DFT results

compound & symmetry & system & functional & result \\
\hline
Mg2VIn3S8 (magnesium vanadium indium sulfide) & R-3m & neutral Mg on the In site, 28-atom host supercell & PBEsol & DOS within ~0.4 eV of E_F 0.260 states/eV per atom; spin polarization P close to the Fermi level 98.67 %; total spin moment per cell 3 Bohr magnetons; largest on-site spin moment 1.394 Bohr magnetons \\
Pd2Zn3 intermetallic & R-3m & In substitutional on Zn (next to 6 Pd and 8 Zn), on 1 of 21 sublattice sites & HSE06 & DOS within ~0.4 eV of E_F 0.188 states/eV per atom \\
Sc4CS3 & Cmmm & - & SG4 & DOS within ~0.4 eV of E_F 0.313 states/eV per atom \\
ordered Ba0.5Sr1.5Cu & C2/m & Au substitutional on Cu (site 2 of 2), on 1 of 12 sublattice sites & r2SCAN+D3(BJ) & DOS within ~0.4 eV of E_F 0.854 states/eV per atom \\